Computed values

## H₃Li₃Pd (space group P4/mmm)
r²SCAN results
electron-phonon resistivity at 300 K: 22.4 μΩ cm

## Sb₂Th (space group P4/nmm)
PBEsol results
electron-phonon resistivity at 300 K: 18.6 μΩ cm